Within harmonic transition-state theory on optB88-vdW//rev-vdW-DF2, the splitting of an adsorbed SiHSiH molecule into 2 SiH adspecies on Ru(10-15) (remark: the same calculation in rev-vdW-DF2 missed its lab check on barriers; an adsorbate has partly split) is found to have a log10 of the rate constant of the forward reaction in s⁻¹ at 200 °C of 4.8, a log10 of the rate constant of the forward reaction in s⁻¹ at 300 °C of 6.3 and a log10 of the rate constant of the forward reaction in s⁻¹ at 400 °C of 7.3.
Within harmonic transition-state theory on optB88-vdW//rev-vdW-DF2, decomposition of adsorbed Mo(CO)6 to adsorbed Mo(CO)5 and adsorbed CO on the Mo(321) surface (remark: the same calculation in rev-vdW-DF2 missed its lab check on barriers; no saddle, as the path falls straight to the products) is found to have a log10 of the rate constant of the forward reaction in s⁻¹ at 200 °C of 9.4, a log10 of the rate constant of the forward reaction in s⁻¹ at 300 °C of 10.0, a log10 of the rate constant of the forward reaction in s⁻¹ at 400 °C of 10.5, a log10 of the backward rate constant in site⁻¹ s⁻¹ at 300 °C and unit coverages of 1.1 and a log10 of the probability of reaction per surface impingement from the gas at 300 °C of 0.0.
Within harmonic transition-state theory on rev-vdW-DF2, the reaction Zr(N(CH3)2)3* → Zr(N(CH3)2)2* + N(CH3)2* on Si-terminated ZrSi2(021) (axes c < a < b) (remark: this method missed its lab check on barriers) is found to have a log10 of the rate constant of the forward reaction in s⁻¹ at 200 °C of 10.7, a log10 of the rate constant of the forward reaction in s⁻¹ at 300 °C of 11.1, a log10 of the rate constant of the forward reaction in s⁻¹ at 400 °C of 11.3 and a log10 of the backward rate constant in site⁻¹ s⁻¹ at 300 °C and unit coverages of 4.2.
the formation of Al(Me-amd)(CH3)* and CH3* from Al(Me-amd)(CH3)2* at the Al/Co-terminated (110) surface of CoAl (Me-amd: N,N'-dimethylacetamidinate) was studied in harmonic transition-state theory on r²SCAN+rVV10//rev-vdW-DF2 (remark: the same calculation in rev-vdW-DF2 missed its lab check on barriers; a bond is so stretched that an adsorbate may be little more than its pieces; the slab's lower magnetic state isn't used), where its log10 of the rate constant of the forward reaction in s⁻¹ at 200 °C equals 9.2, its log10 of the rate constant of the forward reaction in s⁻¹ at 300 °C equals 10.0 and its log10 of the rate constant of the forward reaction in s⁻¹ at 400 °C equals 10.5.
Within harmonic transition-state theory on rev-vdW-DF2, the reaction SiH2* → SiH* + H* on Si-terminated Mo5Si3(110) (remark: this method missed its lab check on barriers) is found to have a log10 of the rate constant of the forward reaction in s⁻¹ at 200 °C of 9.5, a log10 of the rate constant of the forward reaction in s⁻¹ at 300 °C of 10.0, a log10 of the rate constant of the forward reaction in s⁻¹ at 400 °C of 10.4 and a log10 of the backward rate constant in site⁻¹ s⁻¹ at 300 °C and unit coverages of 7.5.
HN(CH3)2(ads) → N(CH3)2(ads) + H(ads) on RhAl(110) with mixed Al/Rh termination was studied in harmonic transition-state theory on RPBE//rev-vdW-DF2, where its log10 of the rate constant of the forward reaction in s⁻¹ at 200 °C equals 3.7, its log10 of the rate constant of the forward reaction in s⁻¹ at 300 °C equals 5.3, its log10 of the rate constant of the forward reaction in s⁻¹ at 400 °C equals 6.5, its log10 of the backward rate constant in site⁻¹ s⁻¹ at 300 °C and unit coverages equals 7.5 and its log10 of the probability of reaction per surface impingement from the gas at 300 °C equals -9.1.
Within harmonic transition-state theory on optB88-vdW//rev-vdW-DF2, the reaction AlH* → Al* + H* on Co(0001) (remark: the same calculation in rev-vdW-DF2 missed its lab check on barriers; the saddle is mainly another motion than the bond's breaking) is found to have a log10 of the rate constant of the forward reaction in s⁻¹ at 200 °C of 5.9, a log10 of the rate constant of the forward reaction in s⁻¹ at 300 °C of 7.1, a log10 of the rate constant of the forward reaction in s⁻¹ at 400 °C of 7.9 and a log10 of the backward rate constant in site⁻¹ s⁻¹ at 300 °C and unit coverages of 7.1.
the elementary step SiHBr* + * → SiH* + Br* on C54-TiSi2(111) with Si termination was studied in harmonic transition-state theory on r²SCAN+rVV10//rev-vdW-DF2 (remark: the same calculation in rev-vdW-DF2 missed its lab check on barriers), where its log10 of the rate constant of the forward reaction in s⁻¹ at 200 °C equals 6.4, its log10 of the rate constant of the forward reaction in s⁻¹ at 300 °C equals 7.5, its log10 of the rate constant of the forward reaction in s⁻¹ at 400 °C equals 8.3 and its log10 of the backward rate constant in site⁻¹ s⁻¹ at 300 °C and unit coverages equals 8.5.
the reaction Mo(OH)* + H* → Mo* + H2O* on Mo/Si-terminated tetragonal MoSi2(110) was studied in harmonic transition-state theory on RPBE//rev-vdW-DF2 (remark: the saddle is only one stage's, and another may be higher; DFT didn't follow the whole path), where its log10 of the forward rate constant in site⁻¹ s⁻¹ at 200 °C and unit coverages equals -4.1, its log10 of the forward rate constant in site⁻¹ s⁻¹ at 300 °C and unit coverages equals -1.2, its log10 of the forward rate constant in site⁻¹ s⁻¹ at 400 °C and unit coverages equals 0.8 and its log10 of the backward rate constant in site⁻¹ s⁻¹ at 300 °C and unit coverages equals 9.7.
Al–F bond cleavage in Al(N(CH3)2)3F* to give Al(N(CH3)2)3* and F* on the Al-terminated (110) surface of Al3Ti was studied in harmonic transition-state theory on RPBE//rev-vdW-DF2, where its log10 of the rate constant of the forward reaction in s⁻¹ at 200 °C equals 9.7, its log10 of the rate constant of the forward reaction in s⁻¹ at 300 °C equals 10.4, its log10 of the rate constant of the forward reaction in s⁻¹ at 400 °C equals 10.9 and its log10 of the backward rate constant in site⁻¹ s⁻¹ at 300 °C and unit coverages equals 7.8.
the reaction Ir(Me-amd)* → Ir* + Me-amd* on Al/Ir-terminated IrAl(110) (Me-amd: N,N'-dimethylacetamidinate) was studied in harmonic transition-state theory on rev-vdW-DF2 (remark: this method missed its lab check on barriers), where its log10 of the rate constant of the forward reaction in s⁻¹ at 200 °C equals 6.3, its log10 of the rate constant of the forward reaction in s⁻¹ at 300 °C equals 7.1, its log10 of the rate constant of the forward reaction in s⁻¹ at 400 °C equals 7.7 and its log10 of the backward rate constant in site⁻¹ s⁻¹ at 300 °C and unit coverages equals 10.3.
Within harmonic transition-state theory on RPBE//rev-vdW-DF2, the reaction TiHCpCl2* → TiCpCl2* + H* on Al-terminated γ-TiAl(110) (remark: may include the slab's own magnetism; no saddle was found on the path) is found to have a log10 of the rate constant of the forward reaction in s⁻¹ at 200 °C of 12.9, a log10 of the rate constant of the forward reaction in s⁻¹ at 300 °C of 13.0, a log10 of the rate constant of the forward reaction in s⁻¹ at 400 °C of 13.1 and a log10 of the backward rate constant in site⁻¹ s⁻¹ at 300 °C and unit coverages of 10.9.
the CH2N* ⟶ HCN* + H* dissociation on the mixed Ru/Si-terminated (110) facet of RuSi (CsCl type) was studied in harmonic transition-state theory on RPBE//rev-vdW-DF2, where its log10 of the rate constant of the forward reaction in s⁻¹ at 200 °C equals -0.7, its log10 of the rate constant of the forward reaction in s⁻¹ at 300 °C equals 1.8, its log10 of the rate constant of the forward reaction in s⁻¹ at 400 °C equals 3.5 and its log10 of the backward rate constant in site⁻¹ s⁻¹ at 300 °C and unit coverages equals 5.3.
Within harmonic transition-state theory on rev-vdW-DF2, the surface reaction Ir(C2H5)F5* + H* ⟶ IrF5* + C2H6* on the Ir(111) slab (remark: this method missed its lab check on barriers; the saddle is only one stage's, and another may be higher; DFT didn't follow the whole path; further bonds break past the saddle) is found to have a log10 of the forward rate constant in site⁻¹ s⁻¹ at 200 °C and unit coverages of 0.7, a log10 of the forward rate constant in site⁻¹ s⁻¹ at 300 °C and unit coverages of 2.8, a log10 of the forward rate constant in site⁻¹ s⁻¹ at 400 °C and unit coverages of 4.3 and a log10 of the backward rate constant in site⁻¹ s⁻¹ at 300 °C and unit coverages of 0.4.
CH3C(CH2)CH2(ads) → CH3C(CH)CH2(ads) + H(ads) on TiN(100) with mixed N/Ti termination was studied in harmonic transition-state theory on rev-vdW-DF2 (remark: this method missed its lab check on barriers), where its log10 of the rate constant of the forward reaction in s⁻¹ at 200 °C equals -6.6, its log10 of the rate constant of the forward reaction in s⁻¹ at 300 °C equals -3.1, its log10 of the rate constant of the forward reaction in s⁻¹ at 400 °C equals -0.7 and its log10 of the backward rate constant in site⁻¹ s⁻¹ at 300 °C and unit coverages equals 10.5.
Within harmonic transition-state theory on r²SCAN+rVV10//rev-vdW-DF2, bond scission in Ta(NH2)I2* to give TaI2* and NH2* on the N-terminated ε-TaN(10-11) slab (remark: the same calculation in rev-vdW-DF2 missed its lab check on barriers) is found to have a log10 of the rate constant of the forward reaction in s⁻¹ at 200 °C of 5.6, a log10 of the rate constant of the forward reaction in s⁻¹ at 300 °C of 6.9, a log10 of the rate constant of the forward reaction in s⁻¹ at 400 °C of 7.8 and a log10 of the backward rate constant in site⁻¹ s⁻¹ at 300 °C and unit coverages of 3.5.